Simulation summary

| crystal | space group | expt. | method | remark | result |
|---|---|---|---|---|---|
| zirconium carbosulfide MAX phase | P6_3/mmc | - | isotropic Eliashberg theory in PBEsol | - | isotropic Eliashberg T_c 0.0 K |
| Pd5Mg3Lu2 | R-3m | - | r2SCAN | - | magnetic moment per atom 0.00 μB per atom |
| HgCs2S2 | Ibam | - | HSE06 | - | calculated bandgap 2.79 eV |
| MgLiF3 | R3c | - | r2SCAN | - | magnetic moment per atom 0.00 μB per atom |
| NiMgGe | Pnma | - | r²SCAN, for the best-conducting or the mean polarisation | above a zero of ε1 at 2.54 eV that is too damped to count | lowest plasmon resonance energy (max-conductivity or avg. polarization) 16.74 eV |
| CsCl-type PbLi | - | - | PBEsol, quasi-harmonic to first order | - | average linear thermal expansion coefficient at room temperature (PBEsol) 28.6 ppm/°C; PBEsol Grüneisen parameter γ at room temperature 1.66; α_V B_T (300 K, PBEsol) 2.99 MPa/K |
| barium metaniobate | P-31m | BaNb2O6 (orthorhombic): density = 5.44 g/cm³ (298 K) | r2SCAN | - | density 4.95 g/cm3; formation energy with respect to competing phases 16 meV atom⁻¹; cohesion energy 6.65 eV atom⁻¹ |
| RbBr3 | R-3m | - | r²SCAN+rVV10 | without LO-TO splitting | highest phonon wavenumber at q = 0 (without LO–TO splitting) 174 1/cm |